Relaxed structures from a DFT study of Ni(acac)2 adsorbed on Ni/Si-terminated NiSi(111) precovered with 7.8 Ni per nm²

They can include metastable forms and reference structures, such as a clean host or a free molecule. Learned potentials proposed many of the starting structures, and made any amorphous part.

A slab (C10H14Ni69O4Si64), relaxed in rev-vdW-DF2 with the first 68 atoms held:
161
Lattice="12.7812 0 0 -2.3901 12.0786 0 0 0 25" pbc="T T F"
Si 12.391 1.375 6
Si 5.402 4.395 6
Si 11.195 7.415 6
Si 4.207 10.434 6
Ni 7.761 0.351 6.214
Ni 0.773 3.371 6.214
Ni 6.566 6.391 6.214
Ni -0.422 9.41 6.214
Si 2.795 2.331 6.349
Si 8.588 5.351 6.349
Si 1.6 8.37 6.349
Si 7.393 11.39 6.349
Si 8.068 2.721 6.425
Si 1.08 5.741 6.425
Si 6.873 8.76 6.425
Si -0.115 11.78 6.425
Ni 10.09 1.681 6.56
Ni 3.102 4.701 6.56
Ni 8.895 7.721 6.56
Ni 1.907 10.74 6.56
Si 5.46 0.657 6.774
Si 11.253 3.677 6.774
Si 4.265 6.697 6.774
Si 10.058 9.716 6.774
Ni 4.741 2.824 7.511
Ni 10.534 5.844 7.511
Ni 3.546 8.863 7.511
Ni 9.339 11.883 7.511
Ni 1.213 1.257 7.78
Ni 7.007 4.277 7.78
Ni 0.018 7.296 7.78
Ni 5.811 10.316 7.78
Si 7.483 0.404 8.517
Si 0.494 3.424 8.517
Si 6.288 6.443 8.517
Si -0.701 9.463 8.517
Ni 8.646 2.4 8.731
Ni 1.658 5.42 8.731
Ni 7.451 8.439 8.731
Ni 0.463 11.459 8.731
Si 10.668 1.36 8.866
Si 3.16 1.75 8.942
Si 3.68 4.379 8.866
Si 8.953 4.77 8.942
Si 9.473 7.399 8.866
Si 1.965 7.789 8.942
Si 2.485 10.419 8.866
Si 7.758 10.809 8.942
Ni 5.182 0.71 9.077
Ni 10.975 3.73 9.077
Ni 3.987 6.749 9.077
Ni 9.78 9.769 9.077
Si 6.345 2.706 9.291
Si -0.643 5.725 9.291
Si 5.15 8.745 9.291
Si -1.838 11.765 9.291
Ni -0.167 1.853 10.028
Ni 5.627 4.873 10.028
Ni -1.362 7.892 10.028
Ni 4.432 10.912 10.028
Ni 9.087 0.286 10.296
Ni 2.099 3.305 10.296
Ni 7.892 6.325 10.296
Ni 0.903 9.345 10.296
Si 8.368 2.453 11.033
Si 1.38 5.472 11.033
Si 7.173 8.492 11.033
Si 0.185 11.512 11.033
Ni 3.725 1.447 11.303
Ni 9.516 4.465 11.289
Ni 2.527 7.485 11.282
Ni 8.319 10.503 11.28
Si 5.764 0.348 11.423
Si 11.068 0.749 11.402
Si 11.553 3.371 11.404
Si 4.074 3.778 11.417
Si 4.556 6.387 11.413
Si 9.865 6.799 11.422
Si 10.338 9.391 11.417
Si 2.866 9.835 11.447
Ni 6.092 2.735 11.602
Ni -0.901 5.754 11.614
Ni 4.885 8.777 11.607
Ni -2.096 11.776 11.591
Si 1.398 1.76 11.825
Si 7.178 4.789 11.824
Si 0.201 7.799 11.806
Si 5.987 10.825 11.822
Ni 0.694 3.942 12.542
Ni 6.476 6.977 12.549
Ni -0.519 9.999 12.544
Ni 7.688 0.946 12.591
Ni 9.936 2.194 12.643
Ni 2.934 5.218 12.67
Ni 8.721 8.244 12.667
Ni 1.722 11.308 12.725
Ni 11.595 0.387 13.628
Ni 5.39 1.1 13.602
Si 3.212 1.521 13.633
Ni 11.15 4.082 13.593
Si 8.985 4.582 13.589
Ni 4.164 7.102 13.607
Si 1.988 7.536 13.592
Ni 9.981 10.092 13.648
Si 7.811 10.581 13.585
Ni 4.599 3.432 13.651
Ni 10.384 6.441 13.663
Ni 3.385 9.453 13.682
Ni 0.967 1.817 14.047
Ni -0.29 7.885 14.011
Ni 5.573 10.894 14.049
Si -1.319 11.702 14.017
Si 6.876 2.678 14.114
Ni 6.743 4.869 14.051
Si -0.122 5.682 14.081
Si 5.661 8.7 14.104
Si 1.131 9.715 14.244
Si 9.388 0.69 14.358
Si 2.373 3.696 14.39
Si 8.147 6.742 14.388
Si 3.342 11.373 14.826
Si 11.484 2.272 14.861
Ni 9.129 2.835 14.919
Si 4.487 5.309 14.889
Si 10.255 8.302 14.916
Ni 2.105 5.823 14.98
Ni 7.894 8.868 14.979
Ni 0.922 11.845 15.034
Ni 0.306 3.86 15.236
Ni 7.34 0.861 15.339
Ni 6.095 6.896 15.276
Ni -0.86 9.911 15.386
H 0.504 0.686 16.887
H 1.276 6.972 16.964
O 0.552 11.853 16.991
C -0.563 11.085 17.145
H 5.37 3.563 17.153
H 6.448 9.968 17.343
C 7.382 0.878 17.426
C -0.486 9.69 17.416
Ni 2.304 11.307 17.353
C 6.153 1.602 17.524
H 7.13 3.534 17.482
C 0.74 8.965 17.526
O 1.905 9.484 17.461
H 10.1 11.283 17.506
C -1.767 11.891 17.545
O 4.999 1.05 17.558
H 8.3 1.444 17.597
C 6.163 3.086 17.746
C 5.052 11.553 17.688
H 7.212 11.561 17.672
H -0.309 7.085 17.781
C 0.712 7.487 17.77
H -1.387 9.193 17.779
O 4.032 10.789 17.79
C 6.38 10.896 17.935
H 0.771 0.186 18.574
H 1.227 7.255 18.714
H 5.948 3.282 18.809
H 6.454 10.617 18.998

A slab (C10H14Ni69O4Si64), relaxed in rev-vdW-DF2 with the first 68 atoms held:
161
Lattice="12.7812 0 0 -2.3901 12.0786 0 0 0 25" pbc="T T F"
Si 12.391 1.375 6
Si 5.402 4.395 6
Si 11.195 7.415 6
Si 4.207 10.434 6
Ni 7.761 0.351 6.214
Ni 0.773 3.371 6.214
Ni 6.566 6.391 6.214
Ni -0.422 9.41 6.214
Si 2.795 2.331 6.349
Si 8.588 5.351 6.349
Si 1.6 8.37 6.349
Si 7.393 11.39 6.349
Si 8.068 2.721 6.425
Si 1.08 5.741 6.425
Si 6.873 8.76 6.425
Si -0.115 11.78 6.425
Ni 10.09 1.681 6.56
Ni 3.102 4.701 6.56
Ni 8.895 7.721 6.56
Ni 1.907 10.74 6.56
Si 5.46 0.657 6.774
Si 11.253 3.677 6.774
Si 4.265 6.697 6.774
Si 10.058 9.716 6.774
Ni 4.741 2.824 7.511
Ni 10.534 5.844 7.511
Ni 3.546 8.863 7.511
Ni 9.339 11.883 7.511
Ni 1.213 1.257 7.78
Ni 7.007 4.277 7.78
Ni 0.018 7.296 7.78
Ni 5.811 10.316 7.78
Si 7.483 0.404 8.517
Si 0.494 3.424 8.517
Si 6.288 6.443 8.517
Si -0.701 9.463 8.517
Ni 8.646 2.4 8.731
Ni 1.658 5.42 8.731
Ni 7.451 8.439 8.731
Ni 0.463 11.459 8.731
Si 10.668 1.36 8.866
Si 3.16 1.75 8.942
Si 3.68 4.379 8.866
Si 8.953 4.77 8.942
Si 9.473 7.399 8.866
Si 1.965 7.789 8.942
Si 2.485 10.419 8.866
Si 7.758 10.809 8.942
Ni 5.182 0.71 9.077
Ni 10.975 3.73 9.077
Ni 3.987 6.749 9.077
Ni 9.78 9.769 9.077
Si 6.345 2.706 9.291
Si -0.643 5.725 9.291
Si 5.15 8.745 9.291
Si -1.838 11.765 9.291
Ni -0.167 1.853 10.028
Ni 5.627 4.873 10.028
Ni -1.362 7.892 10.028
Ni 4.432 10.912 10.028
Ni 9.087 0.286 10.296
Ni 2.099 3.305 10.296
Ni 7.892 6.325 10.296
Ni 0.903 9.345 10.296
Si 8.368 2.453 11.033
Si 1.38 5.472 11.033
Si 7.173 8.492 11.033
Si 0.185 11.512 11.033
Ni 3.72 1.446 11.287
Ni 9.526 4.463 11.293
Ni 2.531 7.483 11.281
Ni 8.318 10.502 11.279
Si 5.745 0.342 11.404
Si 11.05 0.767 11.443
Si 11.562 3.361 11.437
Si 4.076 3.776 11.415
Si 4.571 6.391 11.409
Si 9.874 6.788 11.411
Si 10.354 9.409 11.404
Si 2.882 9.813 11.413
Ni 6.09 2.734 11.598
Ni -0.894 5.742 11.604
Ni 4.898 8.771 11.61
Ni -2.106 11.799 11.609
Si 1.379 1.773 11.832
Si 7.193 4.782 11.834
Si 0.188 7.81 11.826
Si 5.988 10.826 11.812
Ni 7.653 0.948 12.562
Ni 0.701 3.975 12.581
Ni 6.497 6.964 12.551
Ni -0.511 9.999 12.557
Ni 9.899 2.232 12.681
Ni 2.944 5.229 12.654
Ni 8.742 8.229 12.66
Ni 1.74 11.252 12.656
Ni 5.349 1.066 13.593
Si 3.189 1.563 13.588
Ni 4.61 3.429 13.65
Si 9.038 4.561 13.606
Ni 10.423 6.423 13.644
Ni 4.175 7.105 13.601
Si 2.006 7.596 13.577
Ni 3.403 9.455 13.648
Ni 9.936 10.157 13.572
Si 7.773 10.615 13.591
Ni 11.553 0.44 13.709
Ni 11.208 4.03 13.683
Ni 5.516 10.909 14.022
Ni 0.959 1.905 14.071
Si 6.851 2.636 14.111
Ni 6.792 4.837 14.065
Si -0.104 5.671 14.106
Ni -0.227 7.87 14.057
Si 5.675 8.709 14.08
Si -1.37 11.773 14.1
Si 9.287 0.696 14.327
Si 2.407 3.745 14.395
Si 8.193 6.72 14.399
Si 1.172 9.753 14.396
Si 10.287 8.341 14.814
Si 3.245 11.336 14.844
Si 4.52 5.314 14.873
Ni 2.148 5.879 14.947
Ni 7.904 8.864 14.941
Ni 0.866 11.893 14.934
Si 11.544 2.259 14.997
Ni 9.083 2.821 14.964
Ni 6.125 6.897 15.244
Ni -0.907 9.933 15.215
Ni 7.238 0.814 15.385
Ni 0.388 3.904 15.442
O 11.546 2.081 16.785
H 1.209 1.05 17.139
C -0.036 2.809 17.095
H 5.691 3.896 17.247
H 6.75 10.307 17.186
O 10.204 4.394 17.326
H 10.53 6.873 17.334
Ni 9.804 2.563 17.399
C -0.173 4.196 17.4
C 7.14 0.897 17.493
H 4.904 2.303 17.513
C 11.367 4.907 17.458
H -0.46 6.848 17.459
C 8.372 0.187 17.613
H 5.012 10.329 17.613
H 6.222 0.333 17.667
O 9.523 0.754 17.659
C 0.996 1.94 17.749
C 7.06 2.309 17.668
C 5.72 2.965 17.833
O 8.07 3.092 17.768
C 11.392 6.369 17.793
C 5.989 10.779 17.828
H 1.931 2.502 17.892
H 0.683 4.696 17.861
H 0.627 1.604 18.735
H 5.58 3.235 18.892
H 11.301 6.485 18.887
H 6.266 10.575 18.875

A slab (C10H14Ni69O4Si64), relaxed in rev-vdW-DF2 with the first 68 atoms held:
161
Lattice="12.7812 0 0 -2.3901 12.0786 0 0 0 25" pbc="T T F"
Si 12.391 1.375 6
Si 5.402 4.395 6
Si 11.195 7.415 6
Si 4.207 10.434 6
Ni 7.761 0.351 6.214
Ni 0.773 3.371 6.214
Ni 6.566 6.391 6.214
Ni -0.422 9.41 6.214
Si 2.795 2.331 6.349
Si 8.588 5.351 6.349
Si 1.6 8.37 6.349
Si 7.393 11.39 6.349
Si 8.068 2.721 6.425
Si 1.08 5.741 6.425
Si 6.873 8.76 6.425
Si -0.115 11.78 6.425
Ni 10.09 1.681 6.56
Ni 3.102 4.701 6.56
Ni 8.895 7.721 6.56
Ni 1.907 10.74 6.56
Si 5.46 0.657 6.774
Si 11.253 3.677 6.774
Si 4.265 6.697 6.774
Si 10.058 9.716 6.774
Ni 4.741 2.824 7.511
Ni 10.534 5.844 7.511
Ni 3.546 8.863 7.511
Ni 9.339 11.883 7.511
Ni 1.213 1.257 7.78
Ni 7.007 4.277 7.78
Ni 0.018 7.296 7.78
Ni 5.811 10.316 7.78
Si 7.483 0.404 8.517
Si 0.494 3.424 8.517
Si 6.288 6.443 8.517
Si -0.701 9.463 8.517
Ni 8.646 2.4 8.731
Ni 1.658 5.42 8.731
Ni 7.451 8.439 8.731
Ni 0.463 11.459 8.731
Si 10.668 1.36 8.866
Si 3.16 1.75 8.942
Si 3.68 4.379 8.866
Si 8.953 4.77 8.942
Si 9.473 7.399 8.866
Si 1.965 7.789 8.942
Si 2.485 10.419 8.866
Si 7.758 10.809 8.942
Ni 5.182 0.71 9.077
Ni 10.975 3.73 9.077
Ni 3.987 6.749 9.077
Ni 9.78 9.769 9.077
Si 6.345 2.706 9.291
Si -0.643 5.725 9.291
Si 5.15 8.745 9.291
Si -1.838 11.765 9.291
Ni -0.167 1.853 10.028
Ni 5.627 4.873 10.028
Ni -1.362 7.892 10.028
Ni 4.432 10.912 10.028
Ni 9.087 0.286 10.296
Ni 2.099 3.305 10.296
Ni 7.892 6.325 10.296
Ni 0.903 9.345 10.296
Si 8.368 2.453 11.033
Si 1.38 5.472 11.033
Si 7.173 8.492 11.033
Si 0.185 11.512 11.033
Ni 3.717 1.45 11.289
Ni 9.518 4.465 11.288
Ni 2.52 7.49 11.312
Ni 8.323 10.503 11.289
Si 5.745 0.345 11.412
Si 11.061 0.753 11.403
Si 11.545 3.358 11.401
Si 4.053 3.798 11.441
Si 4.551 6.391 11.408
Si 9.865 6.798 11.416
Si 10.354 9.391 11.42
Si 2.861 9.834 11.442
Ni 6.083 2.742 11.597
Ni -0.902 5.751 11.599
Ni 4.888 8.783 11.598
Ni -2.101 11.772 11.589
Si 1.39 1.76 11.811
Si 7.183 4.787 11.825
Si 0.2 7.804 11.824
Si 5.99 10.826 11.823
Ni 7.68 0.929 12.542
Ni 0.69 3.949 12.536
Ni 6.483 6.971 12.547
Ni -0.505 9.999 12.567
Ni 9.927 2.191 12.658
Ni 2.911 5.251 12.749
Ni 8.725 8.24 12.663
Ni 1.715 11.289 12.733
Ni 11.594 0.396 13.629
Ni 5.365 1.105 13.575
Si 3.19 1.523 13.609
Ni 11.152 4.088 13.577
Si 9.002 4.575 13.591
Ni 4.169 7.156 13.567
Ni 9.972 10.102 13.628
Si 7.812 10.601 13.592
Ni 4.588 3.416 13.657
Ni 10.402 6.45 13.652
Si 1.987 7.539 13.659
Ni 3.386 9.46 13.665
Ni 0.944 1.834 14.032
Si -0.1 5.694 13.997
Ni -0.271 7.899 14.043
Si -1.313 11.717 13.972
Si 6.872 2.667 14.079
Ni 6.786 4.854 14.063
Si 5.673 8.715 14.09
Ni 5.584 10.898 14.056
Si 9.377 0.697 14.392
Si 2.356 3.697 14.374
Si 8.183 6.742 14.396
Si 1.162 9.729 14.361
Si 4.56 5.337 14.745
Si 11.457 2.283 14.847
Si 3.348 11.377 14.781
Si 10.258 8.31 14.902
Ni 9.09 2.835 14.952
Ni 7.903 8.876 14.968
Ni 0.925 11.885 15.037
Ni 2.19 5.847 15.127
Ni 7.314 0.866 15.246
Ni 0.289 3.872 15.213
Ni 6.123 6.912 15.242
Ni -0.91 9.955 15.369
H 12.619 0.427 16.848
H 2.243 1.115 16.944
C 2.576 0.073 16.977
H 11.584 5.432 17.095
H 5.152 7.377 17.117
C -0.882 11.164 17.093
H 0.198 4.263 17.201
H 4.459 1.916 17.316
C 2.124 6.139 17.258
H 9.781 10.834 17.318
C 0.717 6.375 17.384
O 0.184 7.528 17.444
O -0.627 9.891 17.383
H 2.462 5.124 17.479
C 3.055 7.19 17.544
Ni 1.075 9.153 17.47
C -2.264 11.636 17.456
C 1.485 11.917 17.5
H 5.81 0.774 17.613
C -0.232 5.224 17.575
O 2.753 8.425 17.613
O 1.943 10.759 17.823
C 4.761 1.006 17.851
H 4.697 5.805 17.871
C 4.486 6.88 17.864
H -2.264 11.945 18.517
H -0.414 5.083 18.655
H 4.739 7.325 18.838
H 4.695 1.183 18.938

A slab (C10H14Ni69O4Si64), relaxed in rev-vdW-DF2 with the first 68 atoms held:
161
Lattice="12.7812 0 0 -2.3901 12.0786 0 0 0 25" pbc="T T F"
Si 12.391 1.375 6
Si 5.402 4.395 6
Si 11.195 7.415 6
Si 4.207 10.434 6
Ni 7.761 0.351 6.214
Ni 0.773 3.371 6.214
Ni 6.566 6.391 6.214
Ni -0.422 9.41 6.214
Si 2.795 2.331 6.349
Si 8.588 5.351 6.349
Si 1.6 8.37 6.349
Si 7.393 11.39 6.349
Si 8.068 2.721 6.425
Si 1.08 5.741 6.425
Si 6.873 8.76 6.425
Si -0.115 11.78 6.425
Ni 10.09 1.681 6.56
Ni 3.102 4.701 6.56
Ni 8.895 7.721 6.56
Ni 1.907 10.74 6.56
Si 5.46 0.657 6.774
Si 11.253 3.677 6.774
Si 4.265 6.697 6.774
Si 10.058 9.716 6.774
Ni 4.741 2.824 7.511
Ni 10.534 5.844 7.511
Ni 3.546 8.863 7.511
Ni 9.339 11.883 7.511
Ni 1.213 1.257 7.78
Ni 7.007 4.277 7.78
Ni 0.018 7.296 7.78
Ni 5.811 10.316 7.78
Si 7.483 0.404 8.517
Si 0.494 3.424 8.517
Si 6.288 6.443 8.517
Si -0.701 9.463 8.517
Ni 8.646 2.4 8.731
Ni 1.658 5.42 8.731
Ni 7.451 8.439 8.731
Ni 0.463 11.459 8.731
Si 10.668 1.36 8.866
Si 3.16 1.75 8.942
Si 3.68 4.379 8.866
Si 8.953 4.77 8.942
Si 9.473 7.399 8.866
Si 1.965 7.789 8.942
Si 2.485 10.419 8.866
Si 7.758 10.809 8.942
Ni 5.182 0.71 9.077
Ni 10.975 3.73 9.077
Ni 3.987 6.749 9.077
Ni 9.78 9.769 9.077
Si 6.345 2.706 9.291
Si -0.643 5.725 9.291
Si 5.15 8.745 9.291
Si -1.838 11.765 9.291
Ni -0.167 1.853 10.028
Ni 5.627 4.873 10.028
Ni -1.362 7.892 10.028
Ni 4.432 10.912 10.028
Ni 9.087 0.286 10.296
Ni 2.099 3.305 10.296
Ni 7.892 6.325 10.296
Ni 0.903 9.345 10.296
Si 8.368 2.453 11.033
Si 1.38 5.472 11.033
Si 7.173 8.492 11.033
Si 0.185 11.512 11.033
Ni 3.722 1.444 11.284
Ni 9.509 4.465 11.295
Ni 2.532 7.482 11.273
Ni 8.306 10.518 11.336
Si 5.748 0.329 11.405
Si 11.04 0.783 11.437
Si 11.546 3.373 11.418
Si 4.072 3.778 11.405
Si 4.563 6.378 11.405
Si 9.863 6.813 11.437
Si 10.343 9.412 11.413
Si 2.878 9.809 11.415
Ni 6.08 2.718 11.583
Ni -0.899 5.756 11.6
Ni 4.889 8.759 11.594
Ni -2.101 11.803 11.598
Si 1.392 1.766 11.821
Si 7.183 4.777 11.809
Si 0.201 7.804 11.825
Si 5.991 10.819 11.848
Ni 7.674 0.932 12.541
Ni 0.702 3.951 12.541
Ni -0.503 9.983 12.548
Ni 6.483 6.985 12.563
Ni 9.893 2.248 12.739
Ni 2.945 5.227 12.653
Ni 8.717 8.275 12.723
Ni 1.737 11.253 12.658
Ni 11.562 0.41 13.649
Ni 5.367 1.029 13.599
Si 3.211 1.546 13.59
Ni 4.607 3.402 13.625
Ni 11.193 4.094 13.609
Si 8.997 4.431 13.636
Ni 4.183 7.128 13.594
Si 2.043 7.614 13.574
Ni 9.959 10.191 13.58
Ni 10.382 6.404 13.669
Ni 3.427 9.508 13.66
Si 7.777 10.514 13.713
Si 6.876 2.648 13.954
Ni 6.711 4.839 14.021
Si 5.678 8.751 14.002
Ni 0.987 1.851 14.053
Si -0.104 5.671 14.096
Ni -0.164 7.857 14.071
Ni 5.535 10.95 14.095
Si -1.31 11.749 14.081
Si 8.141 6.633 14.207
Si 9.338 0.68 14.313
Si 2.384 3.731 14.376
Si 1.226 9.766 14.412
Si 10.421 8.368 14.705
Si 11.574 2.296 14.846
Si 4.444 5.293 14.803
Ni 2.11 5.879 14.948
Si 3.316 11.377 14.955
Ni 0.936 11.899 14.961
Ni 8.083 8.695 15.121
Ni 9.231 2.75 15.191
Ni -0.835 9.946 15.217
Ni 0.352 3.887 15.286
Ni 6.11 6.938 15.267
Ni 7.304 0.965 15.365
H 4.105 2.222 16.691
O 8.823 3.752 16.937
O 6.09 3.952 17.104
Ni 7.545 5.119 17.063
C 6.478 7.797 17.134
C 7.828 8.357 17.146
H 5.402 9.668 17.14
C 7.273 1.873 17.235
C 8.615 2.448 17.163
O 6.26 6.484 17.224
C 6.104 2.682 17.282
H 4.37 8.217 17.316
O 8.98 6.265 17.415
C 8.955 7.537 17.49
H 7.892 9.402 17.476
C 4.762 2.073 17.566
C 5.334 8.666 17.59
H 10.682 2.182 17.75
H 11.088 7.653 17.747
H 9.704 0.683 17.786
H 7.201 0.916 17.766
H 4.832 0.997 17.77
H 10.252 9.242 17.844
C 9.694 1.765 17.977
C 10.183 8.173 18.088
H 4.294 2.596 18.414
H 5.376 8.769 18.689
H 9.479 1.932 19.049
H 10.123 8.062 19.184
